First-principles data

Q: What does HSE06 on r²SCAN geometries give for an O atom (bonded to 1 In, 1 Ga and 1 Zn; 3.71 Å from the defect) at an O vacancy holding one H (charge -1; as H on metal; the missing O was bonded to 2 In, 1 Ga and 1 Zn; nearest metals Zn at 2.1 Å, Ga at 2.2 Å, In at 2.6 Å, Ga at 3.2 Å and In at 3.2 Å) in a-InGaZnO4 at a low density of 4.75 g/cm³ (remark: such values missed their lab check; a learned potential made the glass; it may ionize in a larger cell; metals trap two of the electrons, and in HSE06 such forms are almost never as stable as charge +1; includes a lasting rearrangement of the glass)?
A: The C_Q (e²qQ/h) of ¹⁷O is 5.03 MHz.